When Ca3Cd (Pm-3m) is calculated with PET-OMat-S (machine-learned potential), the ΔE$_{f}$ is -0.13 eV per atom.